DFT results

PBEsol with ACBN0's U's run on BaGeTeO6 (P-6c2) finished: computed ACBN0 band gap = 4.88 eV